ZrS2 [P63/mmc] / PBE+D3(BJ) / cell volume per atom 21.6 Å³ per atom
ZrSi4GeN8 [I-4] / r2SCAN / cell volume per atom 10.7 Å³ per atom
ordered SnS1.6Se0.4 [P3m1] / MACE-MPA-0+D3(BJ) (machine-learned potential) / min. optical phonon freq. at Γ (imag. as negative) 15.57 cm^-1
ErCd [Pm-3m] / r2SCAN / D(E) averaged from about 0.2 eV below to about 0.2 eV above E_F 1.807 states/eV per atom / average v_F 1.983 10⁵ m/s / spin polarization near E_F -63.80 % / largest on-site spin moment 2.725 Bohr magnetons